Task: estimate the LAK on r²SCAN geometries result for an O atom (bonded to 2 In and 1 Ga; 2.67 Å from the defect) at an O vacancy (charge +2; the missing O was bonded to 1 In and 3 Zn; nearest metals Zn at 2.2 Å, In at 2.2 Å, Zn at 2.4 Å, Zn at 2.5 Å and Zn at 3.3 Å) in InGaZnO4 with an amorphous structure (remark: such values missed their lab check; a learned potential made the glass).
Answer: nuclear quadrupole coupling constant C_Q of ¹⁷O 5.22 MHz

Task: estimate the optB88-vdW//r²SCAN+rVV10 result for the reaction O-H* + MoOF4 → O-MoOF3* + HF on hydroxylated monoclinic ZrO2(-111), with 4.5 bridging OH per nm² (1.33 nm² cell) (remark: not checked against measurements).
Answer: reaction energy from the separated reactants to the adsorbed products -2.86 eV

Q: What does r²SCAN+rVV10 give for the reaction SiH4(g) → SiH3* + H* (dissociative adsorption) at the two atoms of the upper terrace's last dimer (bare Si and bare Si) on rebonded SB steps on clean Si(001)-(2×1) (surface cell area 4.73 nm²) (remark: the steps were kept buckled, though a level form with spins is lower in some methods)?
A: The ZPE(TS) − ZPE(adsorbed state) is 0.00 eV, the ZPE correction to the transition state energy, referenced to the separated reactants is 0.02 eV, the ΔZPE_ads before reaction is 0.02 eV and the ZPE correction to the reaction energy, separated reactants → product is 0.06 eV.

Q: What does DFT-r2SCAN give for an In atom (bonded to 5 O; 3.77 Å from the defect) at an O vacancy holding one H (charge -1; as H on metal; the missing O was bonded to 3 In and 1 Zn; nearest metals Zn at 1.6 Å, In at 2.1 Å, In at 2.2 Å, In at 3.6 Å and In at 3.7 Å) in amorphous indium gallium zinc oxide with an atomic ratio of In:Ga:Zn = 4:1:1 (remark: not checked against measurements; a learned potential made the glass; it may ionize in a larger cell; metals trap two of the electrons, and in HSE06 such forms are almost never as stable as charge +1; includes a lasting rearrangement of the glass; without the cell's charged background, about 0.2 eV higher per unit of positive charge; with the core hole its sign may differ)?
A: The initial-state In 1s core-level binding energy shift relative to the In average in the defect-free film is 0.15 eV and the In 1s binding energy shift without final-state effects, relative to the same atom in the absence of the defect is -0.17 eV.

Task: estimate the DFT-HSE06 result for bismuth adatom on free-standing single-layer 1T-PtSe2.
Answer: thermodynamically stable charge state with the Fermi level at mid-gap 0.00 e, highest accessible stable charge state q 1 e and minimum stable charge state -1 e

Q: What does HSE06 ΔSCF on r²SCAN geometries give for amorphous In-Ga-Zn oxide (In:Ga:Zn = 2:2:1) (defect-free, quenched sample 7) (remark: such values missed their lab check; a learned potential made the glass)?
A: The shift in the average binding-energy separation (O 1s minus In 3d) with respect to crystalline In2O3 is 0.03 eV, the shift in the mean binding-energy separation (O 1s minus Ga 2p) with respect to crystalline β-Ga2O3 is -0.31 eV and the shift in the average binding-energy separation (O 1s minus Zn 2p) with respect to crystalline ZnO is -0.24 eV.

Task: estimate the ωB97M-V//ωB97X-D3(BJ) result for the gas-phase dissociation Ru(C2Me2)(CO)3⁺ → Ru(C2Me2)(CO)2 + CO⁺ (C2Me2: 2-butyne) (remark: not checked against measurements; far from the other functionals).
Answer: E_diss at 0 K 8.60 eV

Task: estimate the DFT (LDA) result for rutile TiO2 with 1 Ti replaced by Hf in a supercell of 8 formula units (0% biaxially strained (001) layer, C2/m symmetry, axes in the ideal rutile setting, a ≤ b) (remark: not checked against measurements).
Answer: lattice constant a 4.587 Å, b-axis length 4.587 Å, lattice parameter c 2.955 Å, volume per formula unit 31.09 Å3 and maximum angular distortion of the unit cell from 90° 0.4 °

Task: estimate the ωB97M-V//r²SCAN+rVV10 result for the reaction O-H* + Si3H8 → O-SiH(SiH3)2* + H2 on amorphous SiO2 surface with an OH density of 4.1 nm⁻² (1.45 nm² surface unit cell) (remark: r2SCAN+rVV10 missed its lab check on barriers; one patch of a glass that a learned potential made; the slab has a lower form).
Answer: activation barrier relative to the adsorbed state 1.95 eV and transition-state energy relative to the separated reactants 1.21 eV

Q: What does HSE06 on r²SCAN geometries give for heavily doped InGaZnO4 (R3m) in which 3.1×10²¹ lanthanum atoms per cm³ replace 25% of the zinc atoms (crystal with separate Ga and Zn layers, neutral dopants in a periodic supercell, undoped r2SCAN lattice parameters, without SOC) (remark: not checked against measurements; the valence band edge is ill-defined)?
A: The valence band edge shift due to doping (lowest split component) is -1.142 eV, the VBM spectral weight (lowest split component) is 10 %, the valence band edge shift due to doping (second split component from the bottom) is -0.904 eV, the spectral weight w of the second-lowest-lying state split from the VB edge is 24 %, the shift on doping of the third-lowest level into which the valence band edge splits is -0.801 eV and the spectral weight of the third-lowest level into which the valence band edge splits is 7 %.

Q: What does RPBE//r²SCAN+rVV10 give for the reaction Hf* + F* + HCOOH(g) → Hf(HCOO)* + HF(g) at the added Hf atom (originally bonded to 6 F) on (100) surface of HfF4 with one extra HfF4 unit (surface unit cell of 1.52 nm²) (remark: not checked against measurements)?
A: The reaction energy of ligand uptake is 0.32 eV.

Task: estimate the TASK on r²SCAN+rVV10 geometries result for 2H-MoTe2 (P63/mmc) with P on 6.25% of the Te sites (1.6×10²¹ cm⁻³) (bulk layered crystal, periodic array of neutral dopants, at the undoped r2SCAN+rVV10 lattice, no spin-orbit coupling) (remark: not checked against measurements; its carriers are neither clearly free nor bound).
Answer: doping-induced energy shift of the bottom level of the split CB edge manifold -0.041 eV, spectral weight of the lowest level formed by splitting of the conduction band edge E_c 18 %, energy of the second-lowest split conduction-band-edge level in the doped crystal relative to the undoped edge 0.076 eV, spectral weight of the second-lowest level of the split conduction band edge 8 %, energy shift due to doping of the third-lowest-lying level of the split conduction band bottom 0.124 eV and spectral weight of the third-lowest level into which the conduction band edge splits 63 %